Task: estimate the rev-vdW-DF2 result for a single Ti adatom on β-Si3N4(10-10) with 4.5 NH2 and 4.5 NH per nm² (before reaction with the surface) (remark: the same calculation in r2SCAN+rVV10 missed its lab check; may include a change of the surface itself).
Answer: energy required to remove the adatom from the surface to vacuum as a free atom 1.65 eV

Q: What does r2SCAN+rVV10 give for a single Nb adatom on α-cristobalite SiO2(101) with 4.9 single silanols per nm² (before reaction with the surface) (remark: this method missed its lab check; rests on an intact structure that is metastable against reacting with the surface)?
A: The energy required to remove the adatom from the surface to vacuum as a free atom is 1.04 eV.

Q: What does DFT-PBEsol give for a single Re atom adsorbed on clean WC(0001) with W as the outermost layer (before reaction with the surface) (remark: the same calculation in r2SCAN+rVV10 missed its lab check)?
A: The energy required to remove the adatom from the surface to vacuum as a free atom is 7.07 eV.

Task: estimate the rev-vdW-DF2 result for an isolated Nb atom on 2×1-reconstructed Si(100) with each dimer atom capped by one H (with any surface reaction taken into account) (remark: the same calculation in r2SCAN+rVV10 missed its lab check; an atom lies within the surface; it reacts with the surface, and a lower structure may well be missing; the program warned about an electronic state).
Answer: energy required to remove the adatom from the surface to vacuum as a free atom 4.62 eV

Q: What does rev-vdW-DF2 give for a single Sb atom adsorbed on monolayer MoSe₂ (before reaction with the surface) (remark: the same calculation in r2SCAN+rVV10 missed its lab check)?
A: The energy required to remove the adatom from the surface to vacuum as a free atom is 0.33 eV.

Q: What does rev-vdW-DF2 give for a single Ag adatom on bare rutile TiO2(110) (before reaction with the surface) (remark: the same calculation in r2SCAN+rVV10 missed its lab check; depends on the slab's thickness)?
A: The energy required to remove the adatom from the surface to vacuum as a free atom is 0.82 eV.

Q: What does DFT-PBEsol give for a single Co adatom on Ge(100)-(2×1), with one H on each dimer atom (including any reaction with the surface) (remark: the same calculation in r2SCAN+rVV10 missed its lab check; an atom lies within the surface; it reacts with the surface, and a lower structure may well be missing)?
A: The energy required to remove the adatom from the surface to vacuum as a free atom is 3.71 eV.

Task: estimate the RPBE result for Mg_1 on Ti(0001) (before reaction with the surface) (remark: the same calculation in r2SCAN+rVV10 missed its lab check; the slab's magnetism may be an artefact).
Answer: energy required to remove the adatom from the surface to vacuum as a free atom 1.64 eV